compound  system  method  remark  log10 of the probability of reaction per gas-surface collision at 250 °C
Mo (110), bare  reaction Ta(NtBu)(NMe2)3 → C10H26N4Ta* + H* (by C-H scission; Ta(NtBu)(NMe2)3 = (tert-butylimido)tris(dimethylamido)tantalum) at a full inhibitor layer of butanethiol (bound by BuSH → C4H9S* + ½ H2; 5.9 per nm²), less one molecule per cell,, lateral cell area 1.54 nm², under 10 Pa of gas  transition-state theory on optB88-vdW//r²SCAN+rVV10  not checked against measurements; from a constrained structure, not a true saddle; with estimated vibrations  -37.1
clean (100) surface of TiN  reaction [C4H9S]* + RuCpEt(CO)2 → [C4H9S]Ru(C5H5)Et(CO)* + CO (RuCpEt(CO)2 = dicarbonyl(cyclopentadienyl)(ethyl)ruthenium) at a full inhibitor layer of butanethiol (bound by BuSH → C4H9S* + ½ H2; 5.6 per nm²), lateral cell area 1.78 nm², under 10 Pa of gas  transition-state theory on r²SCAN+rVV10  not checked against measurements; from a constrained structure, not a true saddle; the reference layer relaxed to a lower form; with estimated vibrations  -53.5